Formula & Space group & System & Functional & Remark & Result \\
\hline
cubic ordered Hf0.5Zr0.5Fe2 & F-43m, No. 216 & - & r²SCAN & - & net spin moment 1.2 μB/atom \\
tetragonal ZrPd5Ga & P4/mmm, No. 123 & -2% uniaxial strain along [001] & HISS & - & average volume per atom 16 Å³ per atom \\
tetragonal Na2SnBrI3 & I4mm, No. 107 & at 3 GPa & N12 & doubtful: the k-mesh, or the interpolation on it, may be too coarse & calculated E_gap 0.7 eV \\
LaAu6Si2 & P4/mmm & +1.6% biaxial strain in the (001) plane, other dimensions held & HSE & - & calculated E_gap 0.0 eV \\
tetragonal Co3FePdNi3 & P4mm, No. 99 & - & MACE-MPA-0 (machine-learned potential) & - & lowest zone-centre optic mode frequency (negative when imaginary) 76.49 1/cm \\
trigonal NbWZr2S8 & P3m1, No. 156 & at 1.5 GPa & rVV10 & - & calculated E_gap 0.0 eV \\
tetragonal MgPdGa & I4mm, No. 107 & - & GGA-PBEsol & - & cell length a 3.257 Å; unit-cell parameter c 8.894 Å; D_calc 7.058 g/cc; average nearest-neighbor distance 2.676 Å \\
tetragonal Zr2ZnAl & P4/mmm, No. 123 & - & HSE & - & heat of formation -0.4 eV per atom \\